Computed values

collision-limit rate theory on r2SCAN-D4//ωB97X-D3(BJ) gives the gas-phase formation of WH₄Br and BH₂Br from WH₃Br₂ and BH₃ via ligand exchange (remark: not checked against measurements; no saddle was found, and the real rate may be far lower; one step's saddle wasn't found in DFT; the pair may be trapped as a complex; strong spin-orbit coupling is left out) a log10 of an upper limit on the rate constant (cm³ molecule⁻¹ s⁻¹) at 100 °C in the high-pressure limit of -18.1, a log10 of an upper limit on the rate constant (cm³ molecule⁻¹ s⁻¹) at 200 °C in the high-pressure limit of -16.0, a log10 of an upper limit on the rate constant (cm³ molecule⁻¹ s⁻¹) at 300 °C in the high-pressure limit of -14.6 and a log10 of an upper limit on the rate constant (cm³ molecule⁻¹ s⁻¹) at 400 °C in the high-pressure limit of -13.6.
collision-limit rate theory on r2SCAN-D4//ωB97X-D3(BJ) predicts that the gas-phase formation of HfH₂F₂ and BH₂F from HfHF₃ and BH₃ via ligand exchange (remark: not checked against measurements; no saddle was found, and the real rate may be far lower; the pair may be trapped as a complex) has a log10 of an upper limit on the rate constant (cm³ molecule⁻¹ s⁻¹) at 100 °C in the high-pressure limit of -20.6, a log10 of an upper limit on the rate constant (cm³ molecule⁻¹ s⁻¹) at 200 °C in the high-pressure limit of -18.0, a log10 of an upper limit on the rate constant (cm³ molecule⁻¹ s⁻¹) at 300 °C in the high-pressure limit of -16.3 and a log10 of an upper limit on the rate constant (cm³ molecule⁻¹ s⁻¹) at 400 °C in the high-pressure limit of -15.1.
collision-limit rate theory on PW6B95-D3(BJ)//ωB97X-D3(BJ) predicts that the gas-phase formation of NiH₂ and BH₂Cl from NiHCl and BH₃ via ligand exchange (remark: not checked against measurements; no saddle was found, and the real rate may be far lower; a ground state's spin is unsure; the pair may be trapped as a complex) has a log10 of an upper limit on the rate constant (cm³ molecule⁻¹ s⁻¹) at 100 °C in the high-pressure limit of -16.1, a log10 of an upper limit on the rate constant (cm³ molecule⁻¹ s⁻¹) at 200 °C in the high-pressure limit of -14.7, a log10 of an upper limit on the rate constant (cm³ molecule⁻¹ s⁻¹) at 300 °C in the high-pressure limit of -13.7 and a log10 of an upper limit on the rate constant (cm³ molecule⁻¹ s⁻¹) at 400 °C in the high-pressure limit of -13.0.
collision-limit rate theory on r2SCAN-D4//ωB97X-D3(BJ) predicts that the gas-phase ligand exchange MnCp2 + AlH3 → MnHCp + AlH2Cp (remark: not checked against measurements; no saddle was found, and the real rate may be far lower; a ground state's spin is unsure) has a log10 of an upper limit on the rate constant (cm³ molecule⁻¹ s⁻¹) at 100 °C in the high-pressure limit of -11.1, a log10 of an upper limit on the rate constant (cm³ molecule⁻¹ s⁻¹) at 200 °C in the high-pressure limit of -10.4, a log10 of an upper limit on the rate constant (cm³ molecule⁻¹ s⁻¹) at 300 °C in the high-pressure limit of -9.9 and a log10 of an upper limit on the rate constant (cm³ molecule⁻¹ s⁻¹) at 400 °C in the high-pressure limit of -9.7.
collision-limit rate theory on PBE0-D3(BJ)//ωB97X-D3(BJ) gives the gas-phase ligand exchange NbHCl4 + BH3 → NbH2Cl3 + BH2Cl (remark: not checked against measurements; no saddle was found, and the real rate may be far lower) a log10 of an upper limit on the rate constant (cm³ molecule⁻¹ s⁻¹) at 100 °C in the high-pressure limit of -12.2, a log10 of an upper limit on the rate constant (cm³ molecule⁻¹ s⁻¹) at 200 °C in the high-pressure limit of -11.2, a log10 of an upper limit on the rate constant (cm³ molecule⁻¹ s⁻¹) at 300 °C in the high-pressure limit of -10.6 and a log10 of an upper limit on the rate constant (cm³ molecule⁻¹ s⁻¹) at 400 °C in the high-pressure limit of -10.2.
collision theory for hard spheres 5 Å across gives the gas-phase ligand exchange Mo((CH3)3CN)2Cl2 + Al(CH3)3 → Mo((CH3)3CN)2(CH3)Cl + Al(CH3)2Cl (remark: not checked against measurements; no saddle was found, and the real rate may be far lower) a log10 of an upper limit on the rate constant (cm³ molecule⁻¹ s⁻¹) at 100 °C in the high-pressure limit of -9.5, a log10 of an upper limit on the rate constant (cm³ molecule⁻¹ s⁻¹) at 200 °C in the high-pressure limit of -9.5, a log10 of an upper limit on the rate constant (cm³ molecule⁻¹ s⁻¹) at 300 °C in the high-pressure limit of -9.4 and a log10 of an upper limit on the rate constant (cm³ molecule⁻¹ s⁻¹) at 400 °C in the high-pressure limit of -9.4.
collision-limit rate theory on ωB97M-V//ωB97X-D3(BJ) predicts that the gas-phase conversion of MoO(NH₂)₃Cl to MoO(NH₂)₄ via protonolysis by NH₃ with release of HCl (remark: this method missed its lab check on rates; no saddle was found, and the real rate may be far lower) has a log10 of an upper limit on the rate constant (cm³ molecule⁻¹ s⁻¹) at 100 °C in the high-pressure limit of -23.6, a log10 of an upper limit on the rate constant (cm³ molecule⁻¹ s⁻¹) at 200 °C in the high-pressure limit of -20.6, a log10 of an upper limit on the rate constant (cm³ molecule⁻¹ s⁻¹) at 300 °C in the high-pressure limit of -18.5 and a log10 of an upper limit on the rate constant (cm³ molecule⁻¹ s⁻¹) at 400 °C in the high-pressure limit of -17.1.